DFT results

compound; symmetry; functional; volume [A^3/atom]
BaPt2P; I41/amd; r2SCAN+rVV10; 25.8
Hf₃Se; I4̄, tetragonal; r²SCAN; 20.0
Ga₂PdIrCa; P4/nmm, tetragonal; r²SCAN; 18.4
In₈PdSc₂; P4/mmm, tetragonal; r²SCAN; 22.4
Cd₄HgCl₈; C2/m, monoclinic; r2SCAN+rVV10; 25.8
ScLa₃As₅; P6₃/mcm, hexagonal; r²SCAN; 24.1
CrNi7; P-6m2; r²SCAN; 10.9
Bi₂Sr₃O; Cmcm, orthorhombic; r2SCAN+rVV10; 30.5
GaIn₂Y₂; C2/m, monoclinic; r²SCAN; 24.9
Rh₂BaF₁₂; P1̄, triclinic; r2SCAN+rVV10; 13.3
SrPdSb; P63/mmc; r2SCAN+rVV10; 26.9
PtTa₂; Fmmm, orthorhombic; r²SCAN; 16.9
CoPS; Pbca, orthorhombic; r²SCAN; 13.3
PdCs₆Sb₂; R3̄m, rhombohedral; r2SCAN+rVV10; 44.2
CoTi₂Zr; Cmcm, orthorhombic; r²SCAN; 16.8
AgY₄C₂; Cmcm, orthorhombic; r²SCAN; 21.2